{"formula": "Ga3AlAs2Sb2", "sg": "C2", "xc": "SG4", "calculated energy gap between occupied and unoccupied states [eV]": 0.000}
{"formula": "Ti2RuB2", "sg": "P4/mbm", "case": "(100) surface, 11.6 Å film", "xc": "r²SCAN", "avg. NN distance r_NN [Å]": 2.100, "film thickness (nucleus to nucleus) [Å]": 10.68, "shortest interatomic contact [Å]": 1.746}
{"formula": "SnClBr", "sg": "Pnma", "case": "V_Br^{0} center, 24-atom cell, from the pure elements", "xc": "HSE", "remark": "doubtful: it includes the strain energy of another functional's geometry", "energy of formation [eV]": 2.69}
{"formula": "Y4AgAl3", "case": "(110) surface slab, about 10 Å thick, with Ga for the outermost Al", "xc": "r²SCAN", "work function Φ [eV]": 3.28}
{"formula": "Sr2PdO4", "sg": "Pbam", "xc": "GGA-PBEsol", "bulk modulus B_0 [GPa]": 103}
{"formula": "TaGeSb", "sg": "P4/nmm", "case": "(100) surface, 11.1 Å film", "xc": "DFT-LDA", "mean density of states in a window of roughly ±0.2 eV centred on E_F [states/eV per atom]": 0.592}
{"formula": "CaNi2In2", "sg": "P-1", "xc": "r²SCAN", "lattice constant a [Å]": 4.013, "b [Å]": 4.993, "unit-cell edge length c [Å]": 5.522, "D_calc [g/cm^3]": 6.413, "avg. NN distance r_NN [Å]": 2.587, "average nearest-neighbor distance around Ca (CN = 14) [Å]": 3.324}
{"formula": "Fe2Pd8Al", "sg": "C2/m", "case": "(100) surface plane, 6.6 Å film", "xc": "HSE", "work function Φ [eV]": 4.32}